DFT results

Hf in place of one N atom 0.8 Å below the N-terminated ε-TaN(10-11) surface (Hf relaxes off the site) was studied in rev-vdW-DF2, where its height of Hf above the clean surface's top atoms equals 0.90 Å, its displacement of Hf from the lattice site equals 1.85 Å, its distance from Hf to the nearest N equals 2.05 Å, its distance from Hf to the nearest Ta equals 2.84 Å, its Bader charge of Hf equals 0.67 e and its largest displacement of a host atom equals 0.24 Å.